{"compound": "ordered Al0.75In0.25P0.75Sb0.25", "space_group": "No. 25", "method": "r2SCAN meta-GGA", "E_f [eV atom⁻¹]": -0.5}
{"compound": "ZrSc5C3", "space_group": "No. 8", "method": "PET-OMat-S (machine-learned potential)", "E_f [eV atom⁻¹]": -0.5}
{"compound": "CsRbSnBrCl3I2", "space_group": "No. 5", "method": "HSE06 hybrid DFT", "E_f [eV atom⁻¹]": -1.4}
{"compound": "Cr5Al", "space_group": "No. 123", "method": "DFT-LDA", "remark": "doubtful: it includes the strain energy of another functional's geometry", "E_f [eV atom⁻¹]": 0.2}
{"compound": "V5Fe", "space_group": "P4/mmm", "method": "MACE-MPA-0 (machine-learned potential)", "E_f [eV atom⁻¹]": -0.1}
{"compound": "Cs2NaIrCl6", "space_group": "No. 225", "method": "MACE-MPA-0+D3(BJ) (machine-learned potential)", "E_f [eV atom⁻¹]": -1.6}
{"compound": "In3Al3As2Sb4", "space_group": "P3m1", "method": "optB88-vdW", "E_f [eV atom⁻¹]": -0.2}
{"compound": "Cu3AlGa2S6", "space_group": "No. 12", "method": "HSE06 hybrid DFT", "E_f [eV atom⁻¹]": -0.6}
{"compound": "ordered Sn2.5Si1.5C", "space_group": "No. 160", "method": "DFT (PBEsol)", "E_f [eV atom⁻¹]": 0.5}
{"compound": "Ta4CN", "space_group": "P-3m1", "method": "HSE06 hybrid DFT", "E_f [eV atom⁻¹]": -0.9}
{"compound": "ZrGa2", "space_group": "No. 63", "method": "r2SCAN meta-GGA", "E_f [eV atom⁻¹]": -0.5}
{"compound": "Ca5OSe4", "space_group": "No. 119", "method": "DFT-LDA", "E_f [eV atom⁻¹]": -2.0}
{"compound": "Cd2CuInS4", "space_group": "No. 121", "method": "r2SCAN meta-GGA", "E_f [eV atom⁻¹]": -0.7}
{"compound": "ordered Ta0.25Nb0.75VAl", "space_group": "No. 25", "method": "SevenNet-0 (machine-learned potential)", "remark": "doubtful: it relaxed to a cell whose proportions differ from the given one's by over 8%", "E_f [eV atom⁻¹]": -0.2}
{"compound": "La2TiTe", "space_group": "R-3m", "method": "PET-OMat-S (machine-learned potential)", "remark": "not the ground state", "E_f [eV atom⁻¹]": -0.3}
{"compound": "BeZn3Se2Te2", "space_group": "No. 25", "method": "r2SCAN+rVV10", "E_f [eV atom⁻¹]": -0.6}
{"compound": "RuIr3", "space_group": "No. 47", "method": "DFT (PBEsol)", "E_f [eV atom⁻¹]": 0.0}
{"compound": "Cd4Zn2SeS3Te2", "space_group": "No. 5", "method": "SCAN+rVV10", "remark": "doubtful: it includes the strain energy of another functional's geometry", "E_f [eV atom⁻¹]": -0.6}
{"compound": "BaYNO", "space_group": "No. 123", "method": "MACE-MPA-0 (machine-learned potential)", "E_f [eV atom⁻¹]": -1.8}
{"compound": "CaAgZnSi2", "space_group": "No. 119", "method": "HSE06 hybrid DFT", "E_f [eV atom⁻¹]": -0.3}
{"compound": "Ti3Ge", "space_group": "Pm-3n", "method": "DFT-LDA", "E_f [eV atom⁻¹]": -0.5}
{"compound": "Mn2GaGe", "space_group": "No. 107", "method": "r2SCAN+rVV10", "E_f [eV atom⁻¹]": -0.1}
{"compound": "HfFe4Pd", "space_group": "No. 216", "method": "HSE06 hybrid DFT", "E_f [eV atom⁻¹]": -0.2}
{"compound": "Ba2SrMg2Bi4", "space_group": "No. 12", "method": "rVV10", "remark": "doubtful: it includes the strain energy of another functional's geometry", "E_f [eV atom⁻¹]": -0.7}
{"compound": "ordered In0.25Ga0.625Al0.125N", "space_group": "No. 156", "method": "PET-MAD-S 1.6 (machine-learned potential)", "E_f [eV atom⁻¹]": -0.6}
{"compound": "Co4Ni4AsP3", "space_group": "I4mm", "method": "vdW-DF2", "E_f [eV atom⁻¹]": -0.3}
{"compound": "TiIrSi2", "space_group": "Pmn21", "method": "DFT-LDA", "remark": "doubtful: it includes the strain energy of another functional's geometry", "E_f [eV atom⁻¹]": -0.6}
{"compound": "La2Sc2Si2N", "space_group": "No. 139", "method": "PET-MAD-S 1.6 (machine-learned potential)", "E_f [eV atom⁻¹]": -1.2}
{"compound": "Mo6RuAg", "space_group": "Pm-3", "method": "PET-OMat-S (machine-learned potential)", "E_f [eV atom⁻¹]": 0.2}
{"compound": "In2AlGa3P6", "space_group": "No. 1", "method": "SCAN+rVV10", "E_f [eV atom⁻¹]": -0.4}
{"compound": "SrPtCuZn", "space_group": "No. 160", "method": "optB88-vdW", "E_f [eV atom⁻¹]": -0.5}
{"compound": "Ba2InO3Cl", "space_group": "No. 129", "method": "vdW-DF-C09", "E_f [eV atom⁻¹]": -2.6}